Simulation summary

compound	space group	theory	result
VCr2Ru	#216	r2SCAN meta-GGA	average QTAIM charge of V 0.87 e; average QTAIM charge of Cr 0.31 e; average QTAIM charge of Ru -1.50 e
BaAg10Ga2	#69	r2SCAN meta-GGA	average QTAIM charge of Ba 1.29 e; average QTAIM charge of Ag -0.15 e; average QTAIM charge of Ga 0.11 e
LuBr2Cl	C2/m	r2SCAN+rVV10	average QTAIM charge of Lu 2.07 e; average QTAIM charge of Br -0.68 e; average QTAIM charge of Cl -0.72 e
Mn2Fe4Ge2C	Fmmm	r2SCAN meta-GGA	average QTAIM charge of Mn 0.62 e; average QTAIM charge of Fe 0.31 e; average QTAIM charge of Ge -0.52 e; average QTAIM charge of C -1.44 e
TaVMn2	#123	r2SCAN meta-GGA	average QTAIM charge of Ta 0.69 e; average QTAIM charge of V 0.83 e; average QTAIM charge of Mn -0.76 e
YSc2Mg	#123	r2SCAN meta-GGA	average QTAIM charge of Sc 0.24 e; average QTAIM charge of Mg -0.82 e
TlCuZrTe2S	Cmcm	r2SCAN+rVV10	average QTAIM charge of Tl 0.57 e; average QTAIM charge of Cu 0.29 e; average QTAIM charge of Zr 1.88 e; average QTAIM charge of Te -0.81 e; average QTAIM charge of S -1.11 e
LaMoMnSi2	I-4m2	r2SCAN meta-GGA	average QTAIM charge of La 1.47 e; average QTAIM charge of Mo 0.10 e; average QTAIM charge of Mn 0.36 e; average QTAIM charge of Si -0.96 e
Ni5Pt	#65	r2SCAN meta-GGA	average QTAIM charge of Ni 0.14 e; average QTAIM charge of Pt -0.68 e
Ni3RuB2	#12	r2SCAN meta-GGA	average QTAIM charge of Ni 0.08 e; average QTAIM charge of Ru 0.10 e; average QTAIM charge of B -0.16 e
Rb2BeH4	#62	r2SCAN meta-GGA	average QTAIM charge of Rb 0.81 e; average QTAIM charge of Be 1.61 e; average QTAIM charge of H -0.81 e
SrYAl3O7	#35	r2SCAN meta-GGA	average QTAIM charge of Sr 1.65 e; average QTAIM charge of Y 2.30 e; average QTAIM charge of Al 2.55 e; average QTAIM charge of O -1.66 e